With r2SCAN, we obtain for Ca5Ge2Bi in #140 a shear modulus of 32.3 GPa, a Young's modulus of 76.7 GPa, a Poisson ratio of 0.19, a density of 4.01 g/cm³, a hydrostatic bulk modulus of 40.4 GPa and a universal anisotropy index of 0.17.